Formula & Symmetry & System & Theory & Remark & Mean Fermi velocity [10⁵ m/s] \\
\hline
lanthanum monogermanide & P6$_3$/mmc, no. 194 & initially NiAs-type & DFT-PBEsol & doubtful & 3.011 \\
tin selenide & Pm$\bar{3}$m, no. 221 & - & optPBE-vdW & doubtful & 6.071 \\